Compound, Symmetry, Case, Method, Remark, Result
ordered Sn0.25Ge0.75, "R-3m, no. 166", +2% uniaxial deformation along [11-20], GFN1-xTB (tight binding), -, volume 26.5 Å³ per atom
BaCl3S3Sr2Tl3, "Cm, no. 8", biaxially strained by -2% in the (001) plane, M06-2X, -, calculated smallest direct gap 5.548 eV
Nb5Zr2, "R-3m, no. 166", -, DFT (PBEsol), -, density of states within about 0.2 eV of the Fermi level 1.676 states/eV per atom; shear modulus (Hill average) 21.66 GPa; Young's modulus (Hill average) 61.90 GPa; elastic constant C11 172.8 GPa; elastic constant C12 137.7 GPa; elastic constant C13 130.1 GPa
CuGaSe4Si, "I-4, no. 82", -, DFT (PBEsol), -, hole mass (harmonic mean over directions) 0.341 m_e; shear modulus (Hill average) 25.98 GPa; Young's modulus (Hill average) 65.15 GPa; elastic constant C11 67.90 GPa; elastic constant C12 23.36 GPa
Ga2In2N3Sb, "R3m, no. 160", -, r2SCAN+D3(BJ), -, density of states within about 0.2 eV of the Fermi level 0.113 states/eV per atom
Ni2RuY3, "P4/mmm, no. 123", -, r2SCAN meta-GGA, -, volume 19.3 Å³ per atom
SnPt2SSe5, P3m1, -, DFT-LDA, doubtful: it includes the strain energy of another functional's geometry, formation energy -0.38 eV per atom
Sc2RuIr, P4/mmm, on the lattice of Sc2RuNi, DFT (PBEsol), -, mean Fermi velocity 6.914 10⁵ m/s